Calculated properties

When RhAg5 (P4/mmm, #123) is calculated with r2SCAN, the density of states within about 0.2 eV of the Fermi level is 0.558 states/eV per atom, the spin polarisation near the Fermi level is -42.04 % and the largest spin moment on one atom is 0.846 μB.
We ran r2SCAN on MgCo2P2 (I4/mmm, #139) and found that its density of states within about 0.2 eV of the Fermi level is 0.478 states/eV per atom.
We ran HSE06 on ordered AlAs0.4Sb0.6 (R-3m, #166) ((11-20)-plane biaxial strain: -1%) and found that its density of states within about 0.2 eV of the Fermi level is 0.342 states/eV per atom, its energy relative to the unstrained cell is 1.431 meV/atom and its mean in-plane stress, positive in tension is -1.141 GPa.
When V2Al (I4/mmm, #139) is calculated with rev-vdW-DF2, the density of states within about 0.2 eV of the Fermi level is 0.925 states/eV per atom and the mean Fermi velocity is 2.788 10⁵ m/s.
We ran MS-B86bl on TiPt2Se6 (P-3m1, #164) (at 4 GPa) and found that its density of states within about 0.2 eV of the Fermi level is 0.233 states/eV per atom.
When PbGe6Si (P3m1) is calculated with HSE06, the density of states within about 0.2 eV of the Fermi level is 0.075 states/eV per atom.
When MgLu2Al7 (P-4m2, #115) is calculated with LDA (remark: doubtful), the density of states within about 0.2 eV of the Fermi level is 0.354 states/eV per atom.
We ran HSE06 on BaSrCu3O5 (Amm2, #38) and found that its density of states within about 0.2 eV of the Fermi level is 0.263 states/eV per atom.
When MnRuAl (P4/nmm, #129) is calculated with LDA, the density of states within about 0.2 eV of the Fermi level is 1.050 states/eV per atom.
We ran r²SCAN+D3(BJ) on Pt2Pd2In (Immm) and found that its density of states within about 0.2 eV of the Fermi level is 0.727 states/eV per atom.
We ran vdW-DF3-opt1 on AgMgBi (F-43m) (at 3 GPa) and found that its density of states within about 0.2 eV of the Fermi level is 0.201 states/eV per atom and its mean Fermi velocity is 8.599 10⁵ m/s.
When MgTi2Cr (P4/mmm, #123) (at the lattice parameters of MgTi2Mo) is calculated with N12, the density of states within about 0.2 eV of the Fermi level is 1.183 states/eV per atom and the mean Fermi velocity is 1.998 10⁵ m/s.